Computed values

According to HSE06 on r²SCAN+rVV10 geometries, a free-standing (110) film of 6 cation layers cut from tetragonal (P42/nmc) HfO2 (indexed on a 3.6 × 3.6 × 5.2 Å cell, with 2 HCl taken up on each face per 26 Å² cell) (remark: not checked against measurements; it may have no barrier to the lower form; only metastable) has a γ_surf (mean of both faces, relative to the crystal and free HCl at 0 K) of 0.12 J m⁻² and an E_form from bulk monoclinic P21/c and free molecular HCl at 0 K of 186.2 meV per cation.
At the r²SCAN on r²SCAN+rVV10 geometries level, a freestanding ZrO2 membrane with (010) faces and 4 cation layers, derived from the centrosymmetric Pbcn polymorph (indexed on a 5.0 × 5.6 × 5.2 Å cell, bare) (remark: not checked against measurements; the Pbcn crystal isn't quite a minimum; it may have no barrier to the lower form; only metastable) shows a γ_surf (mean of both faces) of 2.58 J m⁻², an E − E(bulk monoclinic P21/c) of 1177.3 meV per cation and a magnitude of the vacuum-level offset between the two faces of 0.01 eV.
According to r²SCAN on r²SCAN+rVV10 geometries, a free-standing (100) film of 6 cation layers cut from polar orthorhombic (Pca21) Hf0.5Zr0.5O2 (polar axis c, Hf and Zr in alternate planes, with 3 H2O taken up on each face per 26 Å² cell) (remark: the same calculation in r2SCAN+rVV10 missed its lab check) has a γ_surf (mean of both faces, relative to the crystal and free H2O at 0 K) of -0.51 J m⁻² and a reaction energy per H2O taken up by the bare film (negative if exothermic) of -1.119 eV.